Simulation summary

* ordered Ga0.5Al0.5As (P3m1): PET-MAD-S 1.6+D3(BJ) (machine-learned potential) Hill shear modulus 40.24 GPa, Young's modulus E in the Hill approximation 101.3 GPa, C11 129.3 GPa, C12 47.12 GPa, C13 31.17 GPa, C33 151.1 GPa
* ordered Zr0.5Ti0.5SSe (Pm), biaxial ε∥ = -1.2%, (100) plane: PBE+D3(BJ) length of lattice vector a 5.816 Å, unit cell dimension b 3.513 Å, c 6.086 Å, volumetric mass density 4.822 g cm⁻³, mean NN distance 2.486 Å, distance from selenium to the closest atom in its first coordination shell 2.566 Å
* V3ReS8 (Pmm2): PBE+D3(BJ) ΔHf -0.97 eV atom⁻¹
* germanium monosulfide, 2D sheet, in the unit cell of GeSe: PBE0@PBE electron affinity χ 2.96 eV
* LiPO2 (R-3m): MACE-MPA-0 (machine-learned potential) bulk elastic modulus 76 GPa
* iridium diselenide (P-3m1), +2.4% equibiaxial strain in (0001), other strain components zero: DFT (LDA) theoretical bandgap energy 0.00 eV [experiment: unstrained IrSe2 (Pnma): optical gap 1.0 eV (298 K, approximate)]
* Ga2NAs (P3m1): MACE-MPA-0 (machine-learned potential) bulk elastic modulus 78 GPa
* Mg2ScNbO6 (Pmm2): SevenNet-0 (machine-learned potential) cell volume per atom 14.2 Å³/atom
* Sc2PbHfO6 (R-3), P = 3 GPa: r²SCAN+SOC cell volume per atom 14.0 Å³/atom
* Ca3SrS (Pm-3m): DFT-PBE cell volume per atom 37.5 Å³/atom
* ordered SrZr0.5Ti0.5O3 (Fm-3m), biaxial ε∥ = +2%, (111) plane: DFT-PBE theoretical bandgap energy 2.25 eV
* GeBi2Te4, 2D sheet, uniaxially strained by +2% along a shortest lattice vector: SCAN (remark: doubtful) VBM depth below vacuum 4.81 eV